- T-phase (P4mm) PbTiO₃ (001) layer between two grounded Pt (001) contacts, 13 cation planes thick, ending in PbO, fcc Pt strained to fit the film, abrupt single-domain model: LDA on r2SCAN+rVV10 geometries (remark: the same calculation in HSE06 missed its lab check) φBn at the interface where P points from the electrode into the film 1.01 eV, φBn at the interface where P points from the film into the electrode 0.67 eV, Schottky barrier for holes ΦBp (P away from the contact) 0.62 eV, EF − EV at the interface that the polarisation points towards 0.97 eV
- tetragonal-phase (P4mm) BaTiO₃(001) with SrO-terminated SrRuO₃(001) top and bottom contacts shorted together, 17 cation planes thick, ending in TiO2, cubic perovskite SrRuO3 strained to fit the film, abrupt single-domain model, with Al in place of all the outermost cations at its top interface, polarized toward the top interface, reached by spontaneous reversal from the opposite polarity: PBEsol with a finer k-mesh on r2SCAN+rVV10 geometries (remark: the same calculation in HSE06 missed its lab check; sensitive to spin) φBn at the interface where P points from the electrode into the film 1.03 eV, φBn at the interface where P points from the film into the electrode 0.98 eV, Schottky barrier for holes ΦBp (P away from the contact) 0.79 eV, EF − EV at the interface that the polarisation points towards 0.84 eV
- wurtzite Al₀.₆₇Sc₀.₃₃N(0001) capacitor with short-circuited Pt(111) electrodes, 8 cation planes thick, ordered alloy with zigzag chains of the rarer cation, fcc Pt strained to fit the film, single domain, with 1 N added for each outermost cation at its top interface, polarized toward the top interface: LDA on r2SCAN+rVV10 geometries (remark: the same calculation in HSE06 missed its lab check) φBn at the interface where P points from the electrode into the film 1.42 eV, φBn at the interface where P points from the film into the electrode 1.41 eV, Schottky barrier for holes ΦBp (P away from the contact) 1.28 eV, EF − EV at the interface that the polarisation points towards 1.29 eV
- MFM capacitor at V = 0 (film: Pca21 Hf₀.₅Zr₀.₅O₂ (001), both electrodes: W (110)), 8 cation planes thick, ordered alloy, bcc W strained to fit the film, abrupt single-domain model, polarization counted from cubic fluorite, with 1/6 O added for each outermost cation at its top interface, polarized toward the top interface: PBEsol with a finer k-mesh on r2SCAN+rVV10 geometries (remark: the same calculation in HSE06 missed its lab check) φBn at the interface where P points from the electrode into the film 1.38 eV, φBn at the interface where P points from the film into the electrode 1.61 eV, Schottky barrier for holes ΦBp (P away from the contact) 2.67 eV, EF − EV at the interface that the polarisation points towards 2.44 eV
- short-circuited Cu/o-Hf₀.₅Zr₀.₅O₂/Cu heterostructure (polar Pca2_1 phase, all layers (111)-oriented), 6 cation planes thick, ordered alloy, fcc Cu strained to fit the film, abrupt single-domain model, polarization counted from cubic fluorite: RPBE on r2SCAN+rVV10 geometries (remark: the same calculation in HSE06 missed its lab check; the electrode is strained by up to 5.7%) φBn at the interface where P points from the electrode into the film 1.49 eV, φBn at the interface where P points from the film into the electrode 1.37 eV, Schottky barrier for holes ΦBp (P away from the contact) 2.66 eV, EF − EV at the interface that the polarisation points towards 2.77 eV
- a shorted capacitor of wurtzite Al0.67Sc0.33N (0001) between Al(111) electrodes, 8 cation planes thick, ordered alloy with zigzag chains of the rarer cation, fcc Al strained to fit the film, abrupt single-domain model, with 1/3 N removed for each outermost cation at its top interface, polarized away from the top interface: HSE06 band edges on the r2SCAN+rVV10 line-up (remark: this method missed its lab check) φBn at the interface where P points from the electrode into the film 1.12 eV, φBn at the interface where P points from the film into the electrode 1.46 eV, Schottky barrier for holes ΦBp (P away from the contact) 3.10 eV, EF − EV at the interface that the polarisation points towards 2.76 eV
- zero-bias junction of w-GaN(0001) with Zr-terminated ZrN(111) on both sides, 8 cation planes thick, rock-salt ZrN strained to fit the film, abrupt single-domain model: PBEsol on r2SCAN+rVV10 geometries (remark: the same calculation in HSE06 missed its lab check; carriers spilled into the film in r2SCAN+rVV10, so barriers and fields reflect a pinned band edge, not the interface; in GaN, electron barriers came out too high and hole barriers too low) φBn at the interface where P points from the electrode into the film -0.94 eV, φBn at the interface where P points from the film into the electrode 0.54 eV, Schottky barrier for holes ΦBp (P away from the contact) 2.81 eV, EF − EV at the interface that the polarisation points towards 1.33 eV
- shorted capacitor of wurtzite Al0.67Sc0.33N (0001) on Pt(111) and under Ti-ended TiN(111), 8 cation planes thick, ordered alloy with zigzag chains of the rarer cation, fcc Pt and rock-salt TiN strained to fit the film, abrupt single-domain model, polarized toward the top interface: RPBE on r2SCAN+rVV10 geometries (remark: the same calculation in HSE06 missed its lab check; the top electrode is strained by up to 5.6%) φBn at the interface where P points from the electrode into the film 1.67 eV, φBn at the interface where P points from the film into the electrode 1.55 eV, Schottky barrier for holes ΦBp (P away from the contact) 1.29 eV, EF − EV at the interface that the polarisation points towards 1.41 eV